We ran HISS on interstitial H near the interface of Al2O3 on cation-terminated In0.5Ga0.5As(001) (0.6 Å into the amorphous Al2O3 from interface 1, the upper cation-terminated (001) face of In0.5Ga0.5As against Al2O3, bonded to 1 O at charge +1, bonded to 1 O at charge -1) (remark: one site in one model; one charge is only metastable; includes a wider rearrangement of the stack; the H stays a proton, with its electrons on the stack's own atoms; the same calculation in HSE06 missed its lab check) and found that its +1/-1 trap level above the In0.5Ga0.5As valence band edge is 1.40 eV.